Computed values

Formula	Symmetry	Case	measured	Functional	Remark	Result
ordered Mo<sub>1.5</sub>W<sub>1.5</sub>Sn	#148	-	-	r2SCAN	-	heat of formation 0.22 eV/atom
S	#14	at 2 gigapascals	-	AK13	-	hole effective mass (harmonic mean over directions) 1.875 m₀
Lu2C2N4O	C2/c	-	-	HSE06+BSE	doubtful	E<sub>b</sub> (lowest direct exciton) 0.614 eV; index of refraction at 589 nm (excitons included) 2.235
BiMgN<sub>4</sub>SbZn	#7	under biaxial strain of -1% in the (001) plane	-	r2SCAN	-	lattice constant a 5.516 Å; unit cell dimension b 5.780 Å; cell parameter along the c axis 9.232 Å; mass density 6.697 g/cm3; mean NN distance 2.052 Å; d<sub>min</sub>(Sb–first shell) 1.979 Å
S<sub>4</sub>TaV	#13	-	-	PBEsol+DMFT	-	largest paramagnetic-state d-shell local moment at long times 0.757 μB; max. d-shell μ<sub>inst</sub> 1.965 μB; QP mass enhancement 1.529
ordered K<sub>0.25</sub>Rb<sub>0.75</sub>I	#65	-	-	PBEsol	-	bulk modulus B<sub>0</sub> 11 GPa
ordered Si<sub>0.3</sub>Ge<sub>0.7</sub>	#119	+1.6% uniaxial deformation along [100]	-	HSE06	-	computed bandgap energy 0.77 eV
chalcopyrite AgInS<sub>2</sub>	-	under biaxial strain of +2.25% in the (001) plane	unstrained AgInS2 (chalcopyrite, I-42d): a = 5.828, c = 11.19 Å (298 K, low-temperature form), density = 5 g/cm³ (low-temperature form)	HSE06	-	lattice constant a 6.044 Å; cell parameter along the c axis 10.98 Å; mass density 4.751 g/cm3; mean NN distance 2.510 Å; d<sub>min</sub>(S–first shell) 2.480 Å; longest S bond length in the first coordination shell 2.601 Å
Li<sub>2</sub>Pt<sub>3</sub>Ti	#65	-	-	HSE06	-	bulk modulus B<sub>0</sub> 146 GPa
SmLiO2	R-3m	-	-	MACE-MPA-0 (machine-learned potential)	-	min. optical phonon freq. at Γ (imag. as negative) 156.5 cm⁻¹
Au<sub>2</sub>Se<sub>3</sub>Si	#36	-	-	WC	-	hole effective mass (harmonic mean over directions) 0.826 m₀
BeHg<sub>3</sub>S<sub>2</sub>Se<sub>2</sub>	#160	-	-	PET-OMAD-S (machine-learned potential)	-	volume per atom 23.9 Å^3/atom
C<sub>4</sub>Cr<sub>3</sub>Nb	#221	under biaxial strain of -3% in the (001) plane	-	SCAN+rVV10	-	magnetization M 0.78 μB per atom
6R-Se<sub>2</sub>Ta	#160	+0.5% uniaxial deformation along [11-20]	-	HSE06+D3(BJ)	-	average DOS within approximately ±0.2 eV of the Fermi level 0.437 states/eV per atom; elastic strain energy 0.248 meV per atom; uniaxial normal stress (compression negative) 0.833 GPa
Cs<sub>3</sub>O<sub>4</sub>Rh	#139	-	-	SCAN	doubtful: it includes the strain energy of another functional's geometry	heat of formation -1.20 eV/atom
Co<sub>2</sub>GaHf<sub>2</sub>Pt<sub>2</sub>Zn	#115	+0.75% uniaxial deformation along [110]	-	MACE-MPA-0 (machine-learned potential)	-	elastic strain energy -0.575 meV per atom; uniaxial normal stress (compression negative) -1.733 GPa